DFT results

MgCdS2 [P4/mmm] by r2SCAN0 -> computed band gap 2.3 eV
Fe3CoPtNi7 [Pmmm, No. 47], (001) biaxial strain, ε = -1% by DFT-r2SCAN -> computed band gap 0.0 eV
C20H8F2Mn2O8S2 [P-1, No. 2] by DD-RSH-CAM+SOC -> computed band gap 5.0 eV
C6H9N3S2 [P21], +3% biaxial strain in the (001) plane by HSE06+D3(BJ) -> computed band gap 2.9 eV
Cs2OsCl2Br4 [I4/mmm] by BLYP -> computed band gap 0.0 eV
CrPt6Tl [P4/mmm, No. 123] by DFT-PBEsol -> computed band gap 0.0 eV
Zr2S [P63/mmc, No. 194] by GFN1-xTB (tight binding) -> computed band gap 0.0 eV
HfRh4In2Si [P4/mmm, No. 123], (001) biaxial strain, ε = -2% by PBEsol+DMFT -> computed band gap 0.0 eV